{"formula": "InGa2Al2PAs4", "sg": "Cm", "xc": "DFT-PBE", "density [g/cm³]": 4.401, "mean distance to the nearest neighbour [Å]": 2.467, "lattice constant a [Å]": 13.56, "lattice constant b [Å]": 4.084, "lattice constant c [Å]": 9.999, "β of the conventional cell [°]": 119.5}
{"formula": "rhombohedral As2Ga5PSb2", "sg": "No. 160", "case": "(11-20) surface, 6.2 Å film", "xc": "DFT-r2SCAN", "calculated smallest direct gap [eV]": 0.568}